{"formula": "PtAg3Cu4", "sg": "Pmm2", "case": "+0.75% biaxial strain parallel to (010)", "xc": "EAM (force field)", "volume [Å³ per atom]": 14.4}
{"formula": "Sc3Ru4Sb", "sg": "R-3m", "xc": "DFT (PBEsol)", "volume [Å³ per atom]": 15.9}
{"formula": "ZrNi3Ge2Si2", "sg": "Pm", "xc": "DFT (r2SCAN)", "volume [Å³ per atom]": 14.3}
{"formula": "Mg2Zn3S2O3", "sg": "P1", "xc": "DFT (r2SCAN)", "volume [Å³ per atom]": 14.8}
{"formula": "ScCd2Zn", "sg": "Fm-3m", "xc": "mBEEF", "volume [Å³ per atom]": 19.4}
{"formula": "NaSbSeTe", "sg": "R3m", "xc": "PET-OMAD-S (machine-learned potential)", "volume [Å³ per atom]": 28.2}
{"formula": "BeZn3Se4", "sg": "P-43m", "case": "uniaxial strain ε = -3% along [001]", "xc": "DFT (PBEsol)", "volume [Å³ per atom]": 20.8}
{"formula": "IrCo2Ni2Al5", "sg": "R3m", "xc": "PET-OMat-S (machine-learned potential)", "volume [Å³ per atom]": 12.3}